Compound; Space group; Case; Theory; Result
silicon (Si); No. 227; In_Si at the 60° perfect dislocation, Burgers vector 1/2⟨110⟩, line along ⟨110⟩, glide plane (111), core structure: glide set, with a 5/7 ring and its core atoms paired along the line, one defect per 15.4 Å of line; r2SCAN meta-GGA; "distance from In to its nearest atom (in the bulk, charge -1) 2.51 Å; Löwdin charge of In (in the bulk, charge -1) -0.07 e"
molybdenum (Mo); No. 229; indium on the molybdenum site at a pure edge dislocation with Burgers vector along ⟨100⟩, dislocation with b = ⟨100⟩ lying along ⟨011⟩ in the (011) slip plane, defect–image distance 8.9 Å along the line; DFT (PBEsol); "distance from In to its nearest atom (in the bulk) 2.78 Å; Löwdin charge of In (in the bulk) -0.79 e"
ruthenium (Ru); No. 194; In_Ru at the prismatic ⟨a⟩ edge dislocation, slip vector 1/3⟨11-20⟩, slip plane (11̄00), dislocation line parallel to [0001], linear defect density 1 per 8.5 Å; DFT (PBEsol); "distance from In to its nearest atom (at the core) 2.68 Å; Löwdin charge of In (at the core) -0.67 e; distance of its best site from the core's centre 1.6 Å; excess Voronoi volume of its best site in the clean core 21.2 %"